First-principles data

compound  system  method  remark  dTS(Mo–Br) of the bond cleaved in the reaction [Å]  lower bound on ν_imag of the transition state [cm^-1]
disordered RuO2 layer on Ru(0001), with 3.8 OH per nm² (a model of ruthenium's native oxide)  reaction MoO2Br2 → MoO2Br* + Br*, surface cell area 1.57 nm²  r²SCAN+rVV10  one patch of a glass that a learned potential made; the saddle may be that of another motion  3.68  32